First-principles data

Task: estimate the DFT-r2SCAN result for CsTi15O6N12 (P-31m) (face: (2 -1 4)).
Answer: share of the equilibrium shape on {2−14} 30 %